Computed values

Task: estimate the DD-r2SCAN result for S on N's site next to interstitial N in wurtzite AlN [P63mc] (in its lowest form at each charge) (remark: not checked against measurements).
Answer: relaxation volume in charge state 0 18.6 Å³, slope of the defect formation energy versus biaxial strain in the (001) plane (tensile positive) for charge state 0 -433 meV/%, rate of change of the formation energy with uniaxial-stress tensile strain along [100], q = 0, lowest value over orientations -188 meV/% and maximum ∂E_form/∂ε over orientations, uniaxial tension along [100] with lateral relaxation, charge state 0 -87 meV/%

Q: What does RPBE on r2SCAN geometries give for Bi migration by the vacancy mechanism in IrAl [Pm-3m] (on Ir's site, paired with a vacancy of Ir) (remark: the same calculation in r2SCAN missed its lab check; may not be converged with the cell's size; an upper bound)?
A: The extrinsic diffusion activation energy (fixed vacancy concentration) is 3.30 eV.

Task: estimate the HSE06 result for a pair made of nitrogen on the phosphorus site and antisite phosphorus on the indium sublattice (N_P–P_In) in indium(III) phosphide (charge +1, spin 1/2, about C3v symmetry, nucleus: In with 4 P at 2.54 to 2.61 Å, 7.05 Å from the atom with the most spin, mean of 3 alike) (remark: this charge is never the stable one; the isotropic part lacks core polarization).
Answer: principal ¹¹⁵In hyperfine coupling constant of smallest magnitude 13.7 MHz, indium-115 hyperfine tensor eigenvalue with the second-largest absolute value 14.0 MHz and A(¹¹⁵In) principal value (largest in magnitude) 18.7 MHz

Task: estimate the PBEsol ΔSCF on r2SCAN+rVV10 geometries result for an O atom (bonded to C, and to La of the surface; accepting an H bond from O) of intact adsorbed acetylacetone (enol) on bare hexagonal La2O3(0001) (coverage 0.83 per nm²) (remark: its lab check passed, but had no case like this; at best metastable, as a reacted form is lower; a little less sure, as it converged slowly).
Answer: O 1s core ionization energy (relative to the vacuum level of the surface with no adsorbate, calibrated using one experimental peak) 535.50 eV

Q: What does DD-r2SCAN give for an iron interstitial (Fe_i) in β-silicon nitride (ground-state configuration in each charge state) (remark: the supercell may bias an open shell's anisotropy; not checked against measurements)?
A: The change in formation energy per unit tensile biaxial strain in the (001) plane for charge state +1 with the Fermi level at the valence band maximum is -49 meV/% and the slope of defect formation energy vs. tensile strain, uniaxial stress along [100], charge +1, Fermi level at the valence band edge is -14 meV/%.

Q: What does r2SCAN+rVV10 give for H_ad–Sn_W complex, free-standing 2H-phase WSe2 single layer (remark: the same atoms are lower as another defect; not checked against measurements)?
A: The binding energy of the complex for neutral pair from neutral constituents (energy released on pairing) is 1.66 eV.

Q: What does optB86b-vdW give for a bilayer of α-In2Se3-type In2S3 (fourfold side down) on α-In2Se3-type In2S3 (fourfold side up) midway between AcBbA BcCaB and AcBbA CaAbC stacking (at +2% biaxial strain, sites lettered from the bottom, anions in capitals) (remark: not checked against measurements; a layer's own planes slip at some shifts, so it may keep its form only by symmetry)?
A: The ΔE_stack vs. AcBbA BcCaB is 23.90 meV per unit cell and the van der Waals gap (distance between facing atomic planes) is 3.070 Å.

Task: estimate the rev-vdW-DF2 result for adsorbed SiH3N(CH3)2 on the silicon-terminated (111) surface of CoSi2 already bearing 6.3 CH2CHCH2 per square nanometer (slab cell with a surface area of 1.12 nm²) (remark: this method missed its lab check on clean surfaces; the surface itself rearranges; the search may have missed a lower arrangement of the layer; it binds differently on the clean surface).
Answer: weakening of adsorption relative to the clean surface (positive if weaker) 0.60 eV

Task: estimate the ωB97M-V//r2SCAN+rVV10 result for the reaction O-H* + MgCp2 → O-Mg(C5H5)* + CpH (first ligand exchange) on monoclinic HfO2(001) with a bridging hydroxyl coverage of 7.6 OH/nm² (in-plane supercell area 1.06 nm²) (remark: r2SCAN+rVV10 missed its lab check on barriers; a higher saddle may lie on the way).
Answer: E_a (relative to the adsorbed state) 0.51 eV, transition-state energy relative to the separated reactants -0.74 eV and barrier for the back reaction of the adsorbed products 0.95 eV

Q: What does r2SCAN+rVV10 give for magnesium-doped ZrO2 in the polar Pca2_1 phase, Mg on 6.25% of cation sites with compensating V_O on 3.12% of O sites (lattice-matched to the polar phase's (111) plane under 0% biaxial strain, own minimum-energy orientation, cation disorder from a single Zr30Mg2O62 SQS)?
A: The volume per cation is 33.68 Å³ and the σ_∥ (mean in-plane stress, tensile positive) is -1.2 GPa.

Q: What does r2SCAN give for a nickel interstitial (Ni_i) in tantalum mononitride [P-62m, No. 189]?
A: The QTAIM atomic charge q(Ni) is -0.49 e, the magnetic moment on the Ni atom is 0 μ_B, the relaxation volume is 13.1 Å³, the shortest Ni-N interatomic distance is 1.90 Å and the shortest Ni-Ta interatomic distance is 2.14 Å.

Q: What does PBEsol on rescaled r2SCAN geometries give for Pt2Al3 [P-3m1, No. 164] (remark: not checked against measurements)?
A: The bulk Sharvin conductance per unit area in the [1-210] direction at 300 K is 0.485 ×10¹⁵ S/m².

Task: estimate the DLPNO-CCSD(T)/CBS//B3LYP-D4 plus ωB97M-V/SMD solvation result for the aqueous oxidation of the Si-P bond of SiH2(OH)-PH2 (a cluster model of phosphorus-doped silicon) by H2O2 (multistep oxidation in 1 M etchant with 3 extra explicit solvent waters) (remark: this method missed its lab check; in ωB97M-V/SMD it lies below a neighboring minimum, so is no barrier from that side).
Answer: free energy at 25 °C of the second activated complex (2 hydrogen transfers) relative to the sum of the individual reactant free energies 90.6 kJ mol⁻¹

Q: What does PBEsol give for Zn_5/RuAl(110) (clean surface) (most stable isomer lying flat on the surface)?
A: The minimum Zn–Zn distance within the cluster is 2.58 Å, the shortest adsorbate–Ru(surface) distance is 2.44 Å, the Bader charge transfer from the cluster to the support (positive when the cluster loses electrons) is 0.27 e, the sum of the Hirshfeld spin moments of the cluster atoms is 0.0 μ_B and the binding energy of the cluster to the surface, relative to the free cluster in the same frozen geometry (positive if bound) is 9.51 eV.

Q: What does rev-vdW-DF2 give for an ordered monolayer of the thiol C8H18S (R-SH → RS* + H*, R = octyl, H* on a surface anion) on pristine (110) surface of rutile GeO2 (remark: this kind of calculation missed its lab check; sensitive to the slab's thickness; at one density or more, not every molecule is bonded to the surface; at one density or more, protons moved, so the layer isn't quite the equation's product)?
A: The coverage Γ of lowest E per molecule (tested at 2.8, 3.74 and 4.2) is 2.80 molecules/nm².

Task: estimate the B3LYP-D4/C-PCM result for the first transition state in the aqueous cleavage of the Ti-N bond of TiF3-NH2 (a cluster model of the oxidised surface of a nitride of Ti) by HF2⁻ (3 further explicit waters, etchant at 1 mol/L, a path on which the metal first binds the new group; at this point: Ti-F forms).
Answer: Ti–N_LG distance (LG: leaving group) 2.216 Å, magnitude of the imaginary frequency ν‡ 82 cm⁻¹, forming Ti–F bond distance 3.045 Å and angle θ between the incipient bond and the bond to the leaving group (LG) 97 degrees